{"compound": "Na2CdSnSe4", "space_group": "I-4", "method": "r2SCAN+D3(BJ)", "directionally averaged hole effective mass (harmonic mean) [mₑ]": 0.578}